r²SCAN+U gives Cs12Cu5V6O24 (space group C2/m, monoclinic) (remark: the magnetic order is undecided) a max. atomic moment of 0.71 μ_B, a magnetization of 0.01 T and an energy gain of the FM state over the most stable alternative spin configuration of 0.0 meV per magnetic atom.

r2SCAN gives AgZnGaS3 (space group Cm, monoclinic) an E_f of -0.73 eV atom⁻¹.